Simulation summary

Within LDA, epsilon-Fe<sub>3</sub>Ge is found to have an E<sub>form</sub> of -0.14 eV per atom.

Within rSCAN, La<sub>4</sub>NbZrO<sub>10</sub> [Amm2, no. 38] (remark: doubtful: it includes the strain energy of another functional's geometry) is found to have an E<sub>form</sub> of -3.53 eV per atom.

Within PBEsol, Mn<sub>3</sub>PtPdNi<sub>7</sub> [Fmmm, no. 69] is found to have an E<sub>form</sub> of -0.12 eV per atom.

Within PBEsol, Ba4YSbS8 [Cmmm] is found to have an E<sub>form</sub> of -1.61 eV per atom.

BaSr<sub>2</sub>Hg<sub>4</sub> [Immm, no. 71] was studied in PBEsol, where its E<sub>form</sub> equals -0.56 eV per atom.

Ta<sub>4</sub>CoNi [Cccm, no. 66] was studied in PBEsol, where its E<sub>form</sub> equals -0.26 eV per atom.

Within LDA, Li<sub>7</sub>Cu [Cmmm, no. 65] (remark: doubtful: it includes the strain energy of another functional's geometry) is found to have an E<sub>form</sub> of 0.02 eV per atom.

Within HSE06, Ga4N2PAs [P3m1] (remark: doubtful: it includes the strain energy of another functional's geometry) is found to have an E<sub>form</sub> of -0.19 eV per atom.

Within PET-MAD-S 1.6 (machine-learned potential), Ag3InAl2Se6 [I-4] is found to have an E<sub>form</sub> of -0.67 eV per atom.

HfAgSiAs [P4/nmm, no. 129] was studied in LDA, where its E<sub>form</sub> equals -0.50 eV per atom.

Within LDA, LiAg2F4 [Fd-3m] is found to have an E<sub>form</sub> of -1.71 eV per atom.

Within rVV10, TiWS<sub>2</sub>Se<sub>2</sub> [P-3m1, no. 164] is found to have an E<sub>form</sub> of -0.84 eV per atom.

Within optB88-vdW, Pb<sub>2</sub>Sn<sub>2</sub>MgSe<sub>5</sub> [R3m, no. 160] (remark: doubtful: it includes the strain energy of another functional's geometry) is found to have an E<sub>form</sub> of -0.74 eV per atom.

Mg<sub>2</sub>Hg<sub>3</sub>Se<sub>5</sub> [I-4m2, no. 119] was studied in r2SCAN, where its E<sub>form</sub> equals -0.72 eV per atom.

Zr<sub>2</sub>MnIn [P4/mmm, no. 123] was studied in RPA@PBEsol (remark: doubtful: it includes the strain energy of another functional's geometry), where its E<sub>form</sub> equals -0.24 eV per atom.

Li<sub>2</sub>SiTe<sub>3</sub> [Imm2, no. 44] was studied in MACE-MPA-0 (machine-learned potential), where its E<sub>form</sub> equals -0.54 eV per atom.

Within vdW-DF-cx, Ca2Ir3Sn [R-3m] (remark: doubtful: it includes the strain energy of another functional's geometry) is found to have an E<sub>form</sub> of -0.44 eV per atom.

Within HSE06, PtMoSe3Te [Pm] (remark: doubtful: it includes the strain energy of another functional's geometry) is found to have an E<sub>form</sub> of -0.14 eV per atom.

TlHO [P-1, no. 2] was studied in LDA (remark: doubtful: it relaxed to a cell whose proportions differ from the given one's by over 8%), where its E<sub>form</sub> equals -0.49 eV per atom. Experiment gives TlHO (phase not stated) a formation enthalpy of -238.9 kJ/mol (298 K).

Ta<sub>2</sub>C [Pnma, no. 62] was studied in PBEsol, where its E<sub>form</sub> equals -0.65 eV per atom. Measurements on Ta2C (cph metal sublattice) find a formation enthalpy of -0.72 eV/atom (298 K).

Al<sub>6</sub>C<sub>3</sub>N<sub>2</sub> [R-3m, no. 166] was studied in SCAN+rVV10, where its E<sub>form</sub> equals -0.70 eV per atom.

CuInSi<sub>2</sub>O<sub>6</sub> [R3, no. 146] was studied in RPA@r2SCAN, where its E<sub>form</sub> equals -2.22 eV per atom.

Within r2SCAN, Ag<sub>2</sub>HfSO<sub>6</sub> [R3, no. 146] is found to have an E<sub>form</sub> of -1.46 eV per atom.

SrCuSi [P6<sub>3</sub>/mmc, no. 194] was studied in PBEsol, where its E<sub>form</sub> equals -0.35 eV per atom.